According to PET-OMAD-S (machine-learned potential), InAl<sub>3</sub>P<sub>2</sub>As<sub>2</sub> (P-4m2, tetragonal) (-1% uniaxial strain along [110]) has a mean atomic volume of 23 Å³/atom.
At the PBEsol level, FeGa<sub>2</sub>Te<sub>4</sub> (P-42m, tetragonal) (-2.4% uniaxial strain along [001]) (remark: not the ground state) shows a mean atomic volume of 29 Å³/atom.
According to r2SCAN, In2B3As2Sb3 (Imm2) has a mean atomic volume of 22 Å³/atom.
At the HSE06 level, Y3SbSe2 (Immm) shows a mean atomic volume of 26 Å³/atom.
At the PBEsol level, In<sub>4</sub>GaNAs<sub>4</sub> (I-4, tetragonal) shows a mean atomic volume of 24 Å³/atom.
At the TM level, BaRu (P6<sub>3</sub>/mmc, hexagonal) shows a mean atomic volume of 29 Å³/atom.
According to r2SCAN, PbCdSn<sub>2</sub>Sb<sub>4</sub> (I-4, tetragonal) has a mean atomic volume of 38 Å³/atom.
At the r2SCAN+SOC level, Hg<sub>4</sub>SSe<sub>3</sub> (Cm, monoclinic) shows a mean atomic volume of 28 Å³/atom.